First-principles data

- Hf₂MgN₃ (C2/m): r2SCAN magnetic moment 0.0 μ_B/atom
- ordered Sb₂Se₂.₅S₀.₅ (R3̄m): r2SCAN+rVV10 volume 27 Å³/atom
- Nb₈Ca₇O₂₄ (Pm), wavelength: 633, thickness: 10: r2SCAN, for the best-conducting or the mean polarisation first plasmon energy E_p (best-conducting or mean polarisation) 1.94 eV
- Sn₄Tl₃CsS₆ (R3): r2SCAN r2SCAN electronic dielectric constant 6.61
- Mn5Ti3Ge2O20 (P2/c): r2SCAN+U theoretical density 5.16 g/cm³, ΔE vs. competing phases 28 meV per atom
- GaAl3Se4 (P3m1): HSE06 calculated minimum direct band gap 3.01 eV, bandgap calculated with spin–orbit coupling (SOC) 2.35 eV, theoretical density 3.50 g/cm³, ΔE vs. competing phases 27 meV per atom
- CoFe₃Hf₂ (R3̄m): PBEsol phonon-limited resistivity along the most conductive direction at 300 K 30.16 μΩ-cm, mean current spin polarization ⟨P⟩ (e-ph scattering only) 53 %, absolute value of the average spin polarisation of the phonon-limited current 53 %, highest spin polarisation of the phonon-limited conductivity along any direction 67 %
- Nb₂TiLa₂Ba₂O₁₂ (R3̄): r2SCAN volume 14 Å³/atom
- AuAsTe (C2/c), temperature: 600, bands: hse06, carriers: electrons, doping: 19: perturbation theory (r2SCAN) ε_∞ (AMSET input) 30.1
- Re₂CrCa₂O₁₂ (C2/c): r2SCAN magnetic moment 0.0 μ_B/atom
- BiLiS₂ (Pnma): r2SCAN elastic shear modulus 13 GPa, Young's modulus E 35 GPa
- CdSc₂C (P4/nmm): PBEsol enthalpy of formation -0.4 eV/atom
- SnCuPdMg₂Sb (R3m): r2SCAN+rVV10 smallest eigenvalue of the plasma frequency tensor 6.31 eV, median-to-maximum ratio of the plasma frequencies along the three principal axes 1, solar absorptivity of a planar surface 35 %, visible light transmittance of a film 10 nm thick 71 %, plasmonic figure of merit −ε′/ε″ at 633 nm 0.88, R at 633 nm 50 %
- Sn₂NaS₄ (Fd3̄m): r2SCAN+rVV10, from the Fermi surface mean plasma energy ħω_p 2.88 eV
- InGeAsSe (R3m): r2SCAN+rVV10 enthalpy of formation -0.3 eV/atom
- TiPd₂O₆ (C2/m): r2SCAN volume 11 Å³/atom